Calculated properties

Task: estimate the r2SCAN result for Cs2OsO4F2 in Cmc2_1.
Answer: density 5.24 g/cm³, energy above competing phases -73 meV/atom and cohesive energy 4.42 eV/atom

Q: What does HSE06 give for Sr2BiTaO6 (strontium bismuth tantalum oxide) in P2_1/c?
A: The net magnetic moment is 0.0 μB per atom.

Task: estimate the r2SCAN result for In2Sb(PO4)3 in P63.
Answer: formation energy -2.2 eV per atom

Q: What does r2SCAN give for AlPBr4Cl4 in P-4m2?
A: The formation energy is -1.0 eV per atom.

Q: What does PBEsol give for the Li-Hg compound Li9Hg in R-3m (wavelength: 555, thickness: 10)?
A: The least plasma energy over polarisations is 5.28 eV, the ratio of the second-greatest to the greatest of the three principal plasma energies is 1, the reflectance at 555 nm is 91 %, the plasmonic quality −ε1/ε2 at 555 nm is 6.20, the lightness L* is 96 and the redness a* is -4.

Q: What does r2SCAN give for K2BaTa2O7 (potassium barium tantalum oxide) in I4/mmm?
A: The volume is 15 Å³ per atom.

Task: estimate the PBE result for NaGeP in P63mc.
Answer: hole mass in the heaviest direction 2.38 mₑ, density-of-states mass of the holes 3.50 mₑ, holes' distance to the next band at their edge 1.64 eV, holes' least distance to the next band, among the states near their edge 0.51 eV and complexity factor of the holes 20.3

Task: estimate the r2SCAN result for SrCu2Ga in R-3m.
Answer: resistivity at 300 K of a square wire 8 nm wide in r2SCAN 16.6 μΩ cm

Q: What does PBE give for MnCu2P2 (manganese copper phosphide) in P-4m2?
A: The net magnetic moment is 0.0 μB per atom.

In experiments on NbS2Cl2 (C2/m), the band gap is 1.89 eV (single crystal, 298 K, indirect, optical absorption).
Task: estimate the derived from HSE06 and from r²SCAN's bands fitted to HSE06's (with spin-orbit coupling) result for NbS2Cl2 in C2/m (temperature: 300, bands: hse06, carriers: electrons, doping: 19).
Answer: calculated band gap with spin-orbit coupling 2.31 eV

Q: What does r2SCAN give for CeRh4B4 (cerium rhodium boride) in P4_2/nmc?
A: The shear modulus is 95.4 GPa and the Young's modulus is 253 GPa.

Task: estimate the r²SCAN+rVV10 result for Ba2TiTaS6 (barium titanium tantalum sulfide) in P-3m1.
Answer: asymmetry η of the gradient at Ti 0.00 and quadrupole coupling of ⁴⁹Ti 31.12 MHz

Task: estimate the r²SCAN+rVV10 result for Be(N3)2 in P42/m.
Answer: static dielectric constant 4

Q: What does r2SCAN give for the Ta-Os compound TaOs in P4/mmm?
A: The root-mean-square Fermi velocity is 6.18 10⁵ m/s.

Q: What does r2SCAN give for La2BiO4Cl in P4mm?
A: The net magnetic moment is 0.0 μB per atom.

Q: What does r²SCAN+rVV10 give for ZrSb (zirconium antimonide) in Cmcm?
A: The highest plasma frequency is 2.27 eV and the ratio of the highest to the middle plasma frequency is 1.1.